DFT results

Formula  Symmetry  System  Theory  Result
LiVO(AsO4)  Pnma  neutral O vacancy, O-rich  r²SCAN+U  formation energy E_f 2.79 eV
Zr6Pd7Ga16  Fm-3m, cubic  -  r²SCAN  volume per atom 16.7 Å³ per atom